[DFT (r2SCAN)] CuCrF5 [C2/c]: density = 4.15 g/cm³, cohesive energy = 4.22 eV/atom
[hybrid DFT (HSE06)] P4Tc [P-1]: calculated least direct gap = 1.05 eV
[DFT (r2SCAN)] NaScSeTe [P3m1]: energy of formation = -1.60 eV per atom
[DFT (r2SCAN)] GaHg2Se4Tl [I222]: density = 6.99 g/cm³, energy above competing phases = 14 meV/atom, cohesive energy = 2.46 eV/atom
[r2SCAN+rVV10] CsKRb2S4 [P3m1]: net moment = 0.00 μB per atom
[DFT (r2SCAN)] HfLi2MgS4 [I-4m2]: density = 4.08 g/cm³, cohesive energy = 4.55 eV/atom
[DFT-PBEsol] H4Li7P [I4/mmm]: Debye mean of the sound speeds = 6.06 km/s, highest sound speed in any direction = 9.00 km/s, lowest sound speed in any direction = 4.43 km/s, acoustic impedance of a polycrystal = 9.9 MRayl, least lattice thermal conductivity at 300 K by Cahill's model = 1.64 W/(m K)
[DFT (r2SCAN)] TeZn: electronic permittivity by r2SCAN = 7.82 [observed: electronic permittivity 7.3 (zincblende)]